RPBE predicts that W substituting for Si at the (131) twin boundary in C54 TiSi2 (one solute atom per 0.73 nm², with a the shortest axis and c the longest) (remark: not checked against measurements) has a Rice-Wang change in cleavage work per impurity atom (negative when embrittling), impurity left in place on cleavage of 0.27 eV.